{"compound": "β-Si₃N₄", "system": "Rh dopant on a Si site, charge state +1, free-carrier scattering neglected, defect concentration 1 × 10²⁰ cm⁻³", "method": "r2SCAN + T-matrix and Boltzmann transport", "remark": "this method missed its lab check on dopants that give free carriers; this method makes the pure crystal's conductivity far too high", "mean inverse phonon lifetime at 2 THz from the defect mass difference alone [ns⁻¹]": 1.1, "mean inverse phonon lifetime at 3 THz from the defect mass difference alone [ns⁻¹]": 10, "mean inverse phonon lifetime at 4 THz from the defect mass difference alone [ns⁻¹]": 38, "mean inverse phonon lifetime at 6 THz from the defect mass difference alone [ns⁻¹]": 180, "mean inverse phonon lifetime at 8 THz from the defect mass difference alone [ns⁻¹]": 91, "mean inverse phonon lifetime at 12 THz from the defect mass difference alone [ns⁻¹]": 63}